Simulation summary

r2SCAN+rVV10 gives the reaction Al(SCH3)2* + F* → AlF(SCH3)2(g) at the added Al atom (originally bonded to 5 F) on α-AlF3(01-12) with one added AlF3 unit (1.92 nm² cell) (remark: not checked against measurements) a desorption energy of the etch product of 3.85 eV. rev-vdW-DF2//r2SCAN+rVV10 predicts that the reaction Ni(DME)* + 2 Cl* → Ni vacancy + NiCl2(DME)(g) (DME = 1,2-dimethoxyethane) at a top Ni atom (originally bonded to 5 Cl) on NiCl₂(101̄4) slab (surface unit cell of 1.44 nm²) (remark: not checked against measurements) has a desorption energy of the etch product of 2.81 eV. HSE06-D3(BJ)//r2SCAN+rVV10 predicts that the reaction GaCl* + 2 F* → Ga vacancy + GaF2Cl(g) at a top Ga atom (originally bonded to 6 F) on six-coordinated surface site of GaF₃(011̄2) (surface unit cell of 2.01 nm²) (remark: not checked against measurements) has a desorption energy of the etch product of 3.95 eV. RPBE//r2SCAN+rVV10 predicts that the reaction Hf(CF3COO)* + 3 F* → Hf vacancy + HfF3(CF3COO)(g) at a top Hf atom (originally bonded to 6 F) on HfF₄(100) slab (surface unit cell of 1.52 nm²) (remark: not checked against measurements) has a desorption energy of the etch product of 0.78 eV. r2SCAN+rVV10 gives the reaction Co(py)* + 2 Cl* → CoCl2(py)(g) (py = pyridine) at the added Co atom (originally bonded to 4 Cl) on (101̄4) surface of CoCl₂ with one extra CoCl₂ unit (surface unit cell of 1.49 nm²) (remark: not checked against measurements) a desorption energy of the etch product of 2.17 eV. HSE06-D3(BJ)//r2SCAN+rVV10 predicts that the reaction Zn(acnac)2* + 2 H* (on O) → Zn vacancy holding 2 H + Zn(acnac)2(g) (acnac = 4-iminopent-2-en-2-olate) at a top Zn atom (originally bonded to 3 O) on clean (101̄0) facet of wurtzite-structure ZnO (surface unit cell of 1.34 nm²) (remark: not checked against measurements; a state may be metastable; crowded by its periodic images) has a desorption energy of the etch product of 3.39 eV. RPBE//r2SCAN+rVV10 gives the reaction Hf(CO)* + 4 Cl* → Hf vacancy + HfCl4(CO)(g) at a top Hf atom (originally bonded to 4 O and 3 Cl) on chlorinated monoclinic HfO2(-111), with 9.2 Cl per nm² (1.31 nm² cell) (remark: not checked against measurements; includes the strain of a crowded layer; may include a rearrangement of the surface) a desorption energy of the etch product of -0.09 eV. ωB97M-V//r2SCAN+rVV10 gives the reaction Ni(HCOO)2* + 2 H* (on O) → Ni vacancy holding 2 H + Ni(HCOO)2(g) at a top Ni atom (originally bonded to 5 O) on clean NiO(100) surface (surface unit cell of 1.38 nm²) (remark: not checked against measurements; another spin state is close in energy) a desorption energy of the etch product of 3.21 eV. r2SCAN+rVV10 predicts that the reaction Cu(N2H4)2* + 2 Cl* → Cu vacancy + CuCl2(N2H4)2(g) at a top Cu atom (originally bonded to 4 Cl) on CuCl2(001) (1.67 nm² cell) (remark: not checked against measurements; a lower magnetic state may exist; a state may be metastable) has a desorption energy of the etch product of 2.89 eV. RPBE//r2SCAN+rVV10 predicts that the reaction La(hfac)3* → La vacancy + La(hfac)3(g) at a top La atom (originally bonded to 9 F) on LaF₃(0001) slab (surface unit cell of 1.33 nm²) (remark: not checked against measurements; a state may be metastable; crowded by its periodic images) has a desorption energy of the etch product of -2.15 eV. HSE06-D3(BJ)//r2SCAN+rVV10 predicts that the reaction Ti(acac)* + 3 F* → Ti vacancy + TiF3(acac)(g) at a top Ti atom (originally bonded to 4 O and 2 F) on fluorinated anatase TiO2(101), with 10.3 F per nm² (1.16 nm² cell) (remark: not checked against measurements) has a desorption energy of the etch product of 3.84 eV. rev-vdW-DF2//r2SCAN+rVV10 gives the reaction Al(hfac)2* + F* → Al vacancy + AlF(hfac)2(g) at a top Al atom (originally bonded to 3 F and 3 O) on fluorinated α-Al₂O₃(0001), θ(F) = 10.2 nm⁻² (surface: rebuilt, cell area: 1.37 nm²) (remark: not checked against measurements; a state may be metastable; the starting site has a lower form; the surface has many rebuilt forms, and lower ones may exist) a desorption energy of the etch product of 4.00 eV. RPBE//r2SCAN+rVV10 gives the reaction Zn(CH3)* + F* → ZnF(CH3)(g) at the added Zn atom (originally bonded to 5 F) on ZnF2(110) with one added ZnF2 unit (1.65 nm² cell) (remark: not checked against measurements) a desorption energy of the etch product of 0.74 eV. HSE06-D3(BJ)//r2SCAN+rVV10 gives the reaction Al(py)* + 3 F* → Al vacancy + AlF3(py)(g) (py = pyridine) at a top Al atom (originally bonded to 4 F and 2 O) on amorphous AlOF model (surface: rebuilt, cell area: 1.39 nm²) (remark: not checked against measurements; a state may be metastable; one site of one small amorphous model) a desorption energy of the etch product of 4.75 eV. rev-vdW-DF2//r2SCAN+rVV10 gives the reaction Hf(Me2amd)2* + 2 F* → Hf vacancy + HfF2(Me2amd)2(g) (Me2amd = N,N'-dimethylacetamidinate) at a top Hf atom (originally bonded to 6 F) on HfF₄(100) slab (surface unit cell of 1.52 nm²) (remark: not checked against measurements; a state may be metastable) a desorption energy of the etch product of 3.31 eV. ωB97M-V//r2SCAN+rVV10 gives the reaction Ga(N2H4)2* + 3 F* → Ga vacancy + GaF3(N2H4)2(g) at a top Ga atom (originally bonded to 3 F and 2 O) on fluorinated β-Ga₂O₃ (010) surface with an F coverage of 11.6 nm⁻² (surface unit cell of 1.37 nm²) (remark: not checked against measurements; a state may be metastable; the surface is metastable, as it has a lower form) a desorption energy of the etch product of 5.60 eV.